[GGA-PBEsol] orthorhombic Cd3ZnSe2S2 (#25): mean atomic volume = 25 Å³/atom
[PET-OMat-S (machine-learned potential)] trigonal TiNbB4 (#164), neutral niobium-on-titanium antisite (NbTi), 54-atom host supercell, chemical potentials taken from the elemental phases: defect formation enthalpy ΔH_f = 1.1 eV